Formula; System; Functional; Nonlocal dispersion contribution to the adsorption energy [eV]
HCl adsorbed on bare TiN(100); coverage 0.86 per nm², reacted: split into Cl (on Ti) and H (on Ti), 1 Cl-H bond opened; r2SCAN+rVV10; -0.14
XeF₂/Cu(111), clean surface; coverage 1.14 per nm², reacted: split into Xe (unbound) and 2 × F (on Cu), 2 Xe-F bonds opened; r2SCAN+rVV10; -0.30